Computed values

PBEsol gives Na3TaSeS3 in Cm (remark: doubtful) a hole effective mass mh* harmonically averaged over directions of 2.093 m₀. HSE06 predicts that Mg₃PCl₃ in Pm, #6 (remark: doubtful) has a hole effective mass mh* harmonically averaged over directions of 0.634 m₀. HSE06+D3(BJ) gives InSiTe₃ in R3̄, #148 (remark: doubtful) a hole effective mass mh* harmonically averaged over directions of 0.383 m₀. optPBE-vdW predicts that SrSbPO₆ in P312, #149 (remark: doubtful) has a hole effective mass mh* harmonically averaged over directions of 4.866 m₀. PBEsol gives Cu₂CdSiTe₂S₂ in Fmm2, #42 a hole effective mass mh* harmonically averaged over directions of 0.443 m₀, a GH of 24.12 GPa, a VRH Young's modulus of 64.49 GPa, a max. Γ phonon freq. (computed cell) of 425.7 cm⁻¹, an excess enthalpy over a mechanical mixture of I4̄2m Cu₂CdSiS₄ and I4̄2m Cu₂CdSiTe₄ of 53.13 meV atom⁻¹ and a VRH Poisson's ratio of 0.337. SCAN gives Te₂As₂Se in R3̄m, #166 a hole effective mass mh* harmonically averaged over directions of 0.250 m₀. PBEsol predicts that BeZn₃S₄ in P4̄3m, #215 has a hole effective mass mh* harmonically averaged over directions of 0.455 m₀, a GH of 40.09 GPa, a VRH Young's modulus of 103.7 GPa, a C11 of 117.9 GPa and a C12 of 66.69 GPa. PBEsol gives ordered Mg₀.₅Zn₀.₅Se in Pmma, #51 (remark: doubtful) a hole effective mass mh* harmonically averaged over directions of 0.288 m₀. PBEsol predicts that SnGe₇Si₄ in P1, #1 (remark: doubtful: the gap is so narrow that the bands may be inverted) has a hole effective mass mh* harmonically averaged over directions of 0.088 m₀. r2SCAN predicts that MnPtO₄ in P1̄, #2 has a hole effective mass mh* harmonically averaged over directions of 1.253 m₀ and a largest single-site spin moment (m_max) of 2.713 μB. PBEsol gives CsNaLiLaI₆ in R3, #146 (remark: doubtful) a hole effective mass mh* harmonically averaged over directions of 1.294 m₀. SCAN+rVV10 gives K₂AuI in Fm3̄m, #225 a hole effective mass mh* harmonically averaged over directions of 0.591 m₀. rMS-RPBEl predicts that LuTeCl in P4/nmm, #129 has a hole effective mass mh* harmonically averaged over directions of 0.321 m₀. PBEsol predicts that Mg₃Hg₂Se₃Te₂ in Cm, #8 has a hole effective mass mh* harmonically averaged over directions of 0.408 m₀. rVV10 gives Lu3BiO4Br4 in I4mm a hole effective mass mh* harmonically averaged over directions of 1.329 m₀, a GH of 25.02 GPa, a VRH Young's modulus of 62.59 GPa, a max. Γ phonon freq. (computed cell) of 594.5 cm⁻¹, an excess enthalpy over a mechanical mixture of P4/nmm LuOBr and P4/nmm BiOBr of 15.54 meV atom⁻¹ and a VRH Poisson's ratio of 0.251. TASK predicts that MgSbSe₂Br in C2/m, #12 has a hole effective mass mh* harmonically averaged over directions of 1.736 m₀. rVV10 predicts that Sr₂SCl₂ in P3̄m1, #164 (remark: doubtful: it relaxed to a cell whose proportions differ from the given one's by over 8%) has a hole effective mass mh* harmonically averaged over directions of 1.200 m₀, a GH of 13.53 GPa, a VRH Young's modulus of 35.41 GPa, a C11 of 64.35 GPa and a C12 of 29.61 GPa. WC gives Na₂SrPbBr₆ in R3, #146 a hole effective mass mh* harmonically averaged over directions of 2.177 m₀. r2SCAN gives Mg₂CdZnS₄ in R3m, #160 (remark: doubtful: two programs disagree under PBEsol) a hole effective mass mh* harmonically averaged over directions of 1.186 m₀. r²SCAN+rVV10 predicts that Ca₂AlTaO₆ in Fm3̄m, #225 has a hole effective mass mh* harmonically averaged over directions of 1.132 m₀. r²SCAN-L gives ZrSnPtS6 in P3m1 a hole effective mass mh* harmonically averaged over directions of 1.477 m₀. r2SCAN gives TiSi₂C₃ in Pmm2, #25 (remark: doubtful) a hole effective mass mh* harmonically averaged over directions of 0.987 m₀. BEEF-vdW predicts that Sr₂Sb₂O₂S₃ in C2/m, #12 has a hole effective mass mh* harmonically averaged over directions of 0.579 m₀, a GH of 19.52 GPa, a VRH Young's modulus of 50.88 GPa, a VRH Poisson's ratio of 0.303 and a vL (polycrystal) of 3.952 km s⁻¹. LDA gives Cd₃SnSe₄ in I4̄2m, #121 a hole effective mass mh* harmonically averaged over directions of 0.681 m₀. AM05 predicts that Sr2LuPO6 in Fm-3m has a hole effective mass mh* harmonically averaged over directions of 1.504 m₀. LDA+SOC gives Fr₂KH₃ in I4/mmm, #139 a hole effective mass mh* harmonically averaged over directions of 0.674 m₀, a GH of 9.72 GPa, a VRH Young's modulus of 23.20 GPa, a C11 of 22.97 GPa and a C12 of 10.11 GPa. r2SCAN gives BaMgCu2V2O8 in P-3 a hole effective mass mh* harmonically averaged over directions of 3.281 m₀. vdW-DF-C09 gives LuHBr₂ in P6₃/mmc, #194 a hole effective mass mh* harmonically averaged over directions of 0.858 m₀, a GH of 22.00 GPa, a VRH Young's modulus of 54.59 GPa, a C11 of 115.6 GPa and a C12 of 27.78 GPa. PBEsol+D3 gives Na₂CdGeSe₄ in I4̄2m, #121 a hole effective mass mh* harmonically averaged over directions of 0.930 m₀. PBEsol predicts that Mg2CdTeO6 in R3 has a hole effective mass mh* harmonically averaged over directions of 1.862 m₀, a GH of 56.63 GPa, a VRH Young's modulus of 149.1 GPa, a C11 of 236.3 GPa and a C12 of 110.3 GPa. PBEsol predicts that RbNaTe in P4/nmm, #129 (remark: doubtful) has a hole effective mass mh* harmonically averaged over directions of 0.955 m₀. rVV10 gives GeSe₂O₈ in C2/m, #12 a hole effective mass mh* harmonically averaged over directions of 3.765 m₀, a GH of 11.00 GPa, a VRH Young's modulus of 28.17 GPa, a max. Γ phonon freq. (computed cell) of 939.5 cm⁻¹ and a VRH Poisson's ratio of 0.280.